Calculated properties

1. amorphous indium gallium zinc oxide with an atomic ratio of In:Ga:Zn = 1:2:1, O atom (bonded to 3 In and 1 Ga; 3.17 Å from the defect) at interstitial H (charge -1; as H on metal; nearest metals Zn at 1.7 Å, In at 2.0 Å, In at 2.6 Å, Zn at 3.0 Å and Ga at 3.1 Å): DFT (r2SCAN) (remark: not checked against measurements; a learned potential made the glass; usually not the lowest form at this charge; without the cell's charged background, about 0.2 eV higher per unit of positive charge; with the core hole its sign may differ) initial-state O 1s core-level binding energy shift relative to the O average in the defect-free film 0.65 eV, defect-induced initial-state shift in the O 1s binding energy of the same atom -0.11 eV
2. gaseous CH2CHO⁻, singlet, anion of: vinoxy radical: ωB97X-D3(BJ) Hirshfeld charge of the CH2 group -0.40 e, Hirshfeld charge of the CH group -0.12 e, net atomic charge of oxygen in the Hirshfeld scheme -0.49 e